Computed values

crystal	case	functional	remark	NQCC C_Q for Ga-71 [MHz]
low-density a-InGaZnO4 (ρ = 4.75 g/cm³)	Ga atom (bonded to 5 O; to 4 O without the defect; 3.96 Å from the defect) at an O vacancy (charge +2; the missing O was bonded to 1 In, 1 Ga and 1 Zn; nearest metals Zn at 2.0 Å, In at 2.3 Å, Ga at 2.9 Å, Zn at 3.2 Å and Ga at 3.3 Å)	HSE06 on r2SCAN geometries	such values missed their lab check; a learned potential made the glass; the sign means little, as η is near 1	-28.6